LAK with a full core hole on r2SCAN geometries predicts that an O atom (neighbours Ga at 1.84 Å (which has 4 O), In at 2.11 Å (5 O), In at 2.12 Å (4 O); 2.98 Å from the defect) at an O vacancy (charge +2; the missing O was bonded to 2 In and 2 Zn; nearest metals Zn at 2.3 Å, In at 2.5 Å, Zn at 3.1 Å, Ga at 3.3 Å and In at 3.3 Å) in low-density amorphous InGaZnO4 (5.24 g/cm³) (broadening of 1 eV, energy axis shifted so the ZnO peak matches experiment) (remark: such values missed their lab check; a learned potential made the glass) has an onset of the O K-edge absorption (where the cross-section reaches 0.25 Mb) of 531.65 eV, a centroid of the O K-edge absorption (over 528 to 548 eV) of 538.04 eV, a peak energy of the O K-edge absorption (1st of 3 peaks) of 533.0 eV, a peak energy of the O K-edge absorption (2nd of 3 peaks) of 535.5 eV and a peak energy of the O K-edge absorption (3rd of 3 peaks) of 541.1 eV.